Computed values

chlorine-terminated Ge(111) surface, reaction P(SiH3)3(g) + Cl* → P(SiH3)2* + SiH3Cl(g) (exchange with a surface group; the two bonds swap partners) at a surface Ge atom, 1.25 nm² surface cell / RPBE//r2SCAN+rVV10 (remark: not checked against measurements) / reactant adsorption energy (negative if bound): 0.18 eV / energy of reaction between isolated reactants and isolated products: 0.80 eV / E(adsorbed products) − E(separated reactants), before desorption: 0.95 eV / energy cost of desorbing the gaseous product from the surface: -0.15 eV
H-covered Si(110) with one adatom bound to each topmost Si, etch step (*Si)(*SiH)2Si(NH2) + HCl(g) → (*Si)(*SiH)SiCl(NH2) + *SiH2 (HCl breaking the Si-Si chain bond), 1.25 nm² surface cell / HSE06-D3(BJ)//r2SCAN+rVV10 (remark: not checked against measurements) / E_ads of the reactant (negative if bound): -0.43 eV / E_rxn (product minus isolated reactants): 0.86 eV / net energy change from non-interacting reactants to product at the preferred site among those tested: 0.48 eV
H-covered Si(001)-2×1, reaction GaCH3(g) + H* → GaH(CH3)* (insertion in a surface bond) at a surface Ge atom next to Ge, 2.36 nm² cell / rev-vdW-DF2//r2SCAN+rVV10 (remark: not checked against measurements) / E_ads before reaction (negative = bound): -0.60 eV / relative energy of the product (non-interacting reactants taken as zero): -1.30 eV
bare HfO2(-111) in the monoclinic phase, reaction WCl5 → WCl4* + Cl* (dissociative adsorption), 1.31 nm² surface cell / rev-vdW-DF2//r2SCAN+rVV10 (remark: not checked against measurements) / reactant adsorption energy (negative if bound): -3.16 eV / energy change on going from the separated reactants to the product: -3.27 eV / product energy referenced to the separated reactants, at the energetically preferred site found: -3.41 eV
fluorinated α-Al2O3(0001) with 15.3 F/nm², ligand transfer F* + SiBr4 → Br* + SiFBr3, which hands Br to a top Al atom (originally bonded to 3 O and 3 F), 1.37 nm² surface cell / ωB97M-V//r2SCAN+rVV10 (remark: not checked against measurements) / reactant adsorption energy before reaction (negative means binding): -0.39 eV / reaction energy ΔE = E(separated products) − E(separated reactants), lowest-energy surface structure found: 0.80 eV
α-cristobalite SiO2(101) with 4.9 single silanols per nm², reaction O-Fe(C5H5)* + H2O → O-Fe(OH)* + CpH (co-reactant's ligand exchange; following O-H* + FeCp2 → O-Fe(C5H5)* + CpH; the grafted Fe is bonded to one O and one OH of the surface), 1.63 nm² cell / RPBE//r2SCAN+rVV10 (remark: not checked against measurements) / reactant adsorption energy (negative if bound): -0.45 eV / energy of reaction between isolated reactants and isolated products: 0.22 eV / reaction energy at the most stable site found, from separated reactants to separated products: 0.10 eV / E(adsorbed products) − E(separated reactants), before desorption: -0.17 eV / energy cost of desorbing the gaseous product from the surface: 0.39 eV
AlN(0001) bearing 0.75 F per topmost Al, etch step *AlF + HCl(g) → *AlF-Cl + H (on 1 N), where Cl is shared with Al (HCl splitting its H-Cl bond), at a site with one Al that starts bonded to F at 1.67, N at 1.91, N at 1.93 and N at 1.93 Å, 1.00 nm² cell / RPBE//r2SCAN+rVV10 (remark: not checked against measurements; the polar slab has an unscreened field) / E_ads of the reactant (negative if bound): -0.41 eV
(-111)-oriented β-ZrF4 surface, ligand transfer F* + BBr3 → Br* + BFBr2, which hands Br to a top Zr atom (originally bonded to 6 F), 1.80 nm² surface cell / ωB97M-V//r2SCAN+rVV10 (remark: not checked against measurements) / reactant adsorption energy before reaction (negative means binding): -0.58 eV / E_rxn, isolated reactants to isolated products: -0.40 eV / energy of the adsorbed products relative to the separated reactants, before desorption: -0.91 eV / desorption energy of the gaseous reaction product: 0.50 eV